Simulation summary

Q: What does PET-OMAD-S+D3(BJ) (machine-learned potential) give for Cd3Hg2SeTe4 (space group I-4m2)?
A: The average volume per atom is 31.9 A^3/atom.